DFT results

crystal & system & functional & change in the cation's energy on relaxing from the neutral's geometry [eV] \\
\hline
gaseous PCl2(OEt) & name: dichloro(ethoxy)phosphine & ωB97M-V//ωB97X-D3(BJ) & -0.88 \\